| Crystal | Space group | Theory | Average volume per atom [A^3/atom] |
|---|---|---|---|
| BaRh6Si4 | No. 187 | DFT (r2SCAN) | 15.1 |